Computed values

Ga5BP4Sb2 (Pmm2) by r2SCAN meta-GGA → volume 21 Å³/atom
Ta2W3N5 (Amm2), +2% (001) biaxial strain by PET-OMat-S (machine-learned potential) → volume 11 Å³/atom
FeCo2PtN (P4/mmm), -1% (001) biaxial strain by DFT (PBEsol) → net moment 1.2 μB/atom
Zn2GaAl (C2/m), -1.2% (001) biaxial strain by r2SCAN meta-GGA (remark: doubtful: the k-mesh, or the interpolation on it, may be too coarse) → density of states within about 0.2 eV of the Fermi level 0.258 states/eV per atom, mean Fermi velocity 14.90 10⁵ m/s
SrSbAsO6 (P-31m) by DFT (PBEsol) → extinction coefficient at 193 nm 0.234, long-wavelength refractive index (mean over directions) 1.888, birefringence (extraordinary less ordinary index) -0.196
MoSn2S4Se2 (C2/m), -1% (001) biaxial strain by PBEsol+DMFT → largest lasting moment of a d shell in the paramagnet 1.318 μB, largest instantaneous moment of a d shell 2.139 μB
Ga2Sn4BiAs (P1) by r2SCAN meta-GGA → volume 31 Å³/atom
Au4Ga3Bi3 (P3m1) by revTPSS → density of states within about 0.2 eV of the Fermi level 0.420 states/eV per atom